DFT results

At the r²SCAN level, rhombohedral CsSb(BO3)2 [#167] shows a magnetization M of 0.00 μB/atom.
According to r²SCAN, tetragonal LaRu2Ga2B [#123] has a magnetization M of 0.00 μB/atom.
At the r2SCAN+rVV10 level, H3AsO3 [R3] shows a magnetization M of 0.00 μB/atom.
At the GGA-PBEsol level, orthorhombic Li2CaSi3 [#63] shows a magnetization M of 0.00 μB/atom.